Simulation summary

With HSE06 + transition-state theory with r2SCAN prefactors, we obtain for O vacancy in amorphous In–Ga–Zn–O with a cation ratio In:Ga:Zn of 1:3:6 (averaged across sites) (remark: a learned potential made the glass; not checked against measurements) a lg(k/s⁻¹) of lowest-barrier vacancy hopping at 100 °C in charge state +2 of 2.9 and a lg(k/s⁻¹) of lowest-barrier vacancy hopping at 250 °C in charge state +2 of 5.8.